Calculated properties

SiH2(NEt2)2 adsorbed on bare Ti(0001), coverage 0.64 per nm², reacted: split into SiC8H20N2 (on Ti) and 2 × H (on Ti), 1 Si-H and 1 C-H bonds opened by rev-vdW-DF2 → shortest bond from adsorbate N to surface Ti 2.18 Å
As in place of one Al atom in the top plane of the Al-terminated NiAl(100) surface by r2SCAN+rVV10 on rescaled rev-vdW-DF2 geometries (remark: the same calculation in rev-vdW-DF2 missed its lab check on pure metals; metastable, as the impurity lies lower away from the site; reference state: run without spin, though it may be magnetic) → energy of the impurity at this site relative to the same kind of site 5.7 Å deep (negative means more stable here) -1.88 eV